compound; symmetry; system; method; remark; free-to-bound emission peak (radiative electron capture, initial q = 0) [eV]
Mg3CdTe4; P-43m; Na on Cd's site, an ordered alloy; r2SCAN+rVV10 with HSE06 band edges + a polaron self-interaction correction; "not converged with the cell's size; such peaks were too low in GaN; this method missed its lab check on levels"; 1.68